Simulation summary

We ran r2SCAN+rVV10+SOC on the MgBa$_2$S$_2$I$_2$ (100) surface in I4/mmm, tetragonal (12.4 Å film) (remark: doubtful: it includes the strain energy of another functional's geometry) and found that its surface formation energy is 0.57 J/m². When Sn substituting for Al in AlCu$_3$Ti$_2$ in P6$_3$/mmc, hexagonal (1 in 6) is calculated with AM05, the electronic density of states near the Fermi level (within about 0.4 eV) is 0.932 states/eV per atom, the spin polarisation near the Fermi level is 15.47 %, the total spin moment per cell is 16.13 Bohr magnetons and the largest local magnetic moment (spin contribution) is 0.977 Bohr magnetons. We ran TM on Ir$_7$CdV$_8$ in C2/m, monoclinic (far pair) (remark: doubtful: it includes the strain energy of another functional's geometry) and found that its defect pairing energy (negative when pairing is favourable) is 0.235 eV. When NbZr$_4$C$_5$ in R$\bar{3}$m, rhombohedral is calculated with mBEEF (remark: doubtful: it includes the strain energy of another functional's geometry), the enthalpy of formation is -0.91 eV/atom. We ran DFT (r2SCAN) on CoCaSb$_2$ in P4/nmm, tetragonal and found that its enthalpy of formation is -0.49 eV/atom. We ran hybrid DFT (HSE06) on CrTi$_2$Zr$_2$N$_5$ in I4mm, tetragonal (remark: not the ground state) and found that its calculated bandgap is 0.00 eV. When the Ga$_4$Rh (001) surface in P$\bar{4}$2$_1$c, tetragonal (13.0 Å film) is calculated with DFT (r2SCAN), the electronic density of states near the Fermi level (within about 0.2 eV) is 0.271 states/eV per atom. We ran DFT (r2SCAN) on neutral Sr on the Ba site in Ag$_2$SrBa$_2$ in P4/mbm, tetragonal (30-atom cell, from the pure elements) and found that its E$_{form}$ is 0.00 eV. We ran DFT (r2SCAN) on the RhMo$_4$V$_5$ (101) surface in P4/mmm, tetragonal (5.9 Å film) and found that its WF is 3.70 eV. When Cl substituting for Se (3-fold site) in Mo$_6$SrSe$_8$ in R$\bar{3}$, rhombohedral (1 in 16) is calculated with DFT (LDA) (remark: doubtful: it includes the strain energy of another functional's geometry), the ΔE$_{sub}$ is -1.12 eV. We ran HSE06+D3 on tetragonal H$_4$NI and found that its calculated bandgap is 4.80 eV. When Pt substituting for Ta (site 1 of 3) in pentatantalum trisilicide (Ta$_5$Si$_3$) in Fmmm, orthorhombic (1 in 20) is calculated with DFT (PBEsol), the ΔE$_{sub}$ is 0.57 eV.